Calculated properties

1. Ga7Ti(BF4)8 in P1: DFT (r2SCAN) mass density 2.75 g cm⁻³, energy above the lowest-energy combination of other phases 65 meV/atom, cohesive energy E_c 4.77 eV/atom
2. copper niobium selenide (Cu3NbSe4) in I-42m: DFT (r2SCAN) bulk modulus 71 GPa
3. hafnium tantalum carbide (Hf2TaC2) in C2/c, (10-1) surface plane: DFT (r2SCAN) work function Φ 3.63 eV
4. intermetallic Mn3Ni7 in C2/m: DFT (r2SCAN) (remark: the magnetic order is undecided) maximum atomic magnetic moment μ_max 3.58 Bohr magnetons, μ_0M_s 1.59 T, modulus of the electron spin polarization P(E_F) 30 %, ferromagnetic stabilization energy relative to the lowest competing magnetic order 3 meV per magnetic atom
5. UAl4 in Imma: DFT (r2SCAN) total magnetic moment per atom 0.00 Bohr magnetons per atom
6. åkermanite (Ca2MgSi2O7), (101) surface plane: DFT (r2SCAN) IP 5.89 eV
7. lutetium indium oxide (LuInO3) in Ibca: r2SCAN+rVV10 total magnetic moment per atom 0.00 Bohr magnetons per atom
8. scandium oxide (Sc5O7) in C2/m, (10-1) surface plane: r2SCAN+rVV10 work function Φ 2.30 eV